MnFeS3 (P21/m), (110) surface, 11.2 Å film by r²SCAN (remark: doubtful) -> workfunction 4.33 eV
Co5Cu2(11-20) (R-3m), 3.7 Å thick layer by LDA -> workfunction 4.44 eV